Compound, Symmetry, System, Theory, Result
In₂PSbSr, No. 186, +1.5% uniaxial strain parallel to [0001], DFT (PBE), elastic strain energy 1.344 meV/atom; uniaxial stress (tension positive) 0.939 GPa
Pb3ZrSn2O9, Pmm2, -, HSE06@PBE, theoretical E_gap 3.11 eV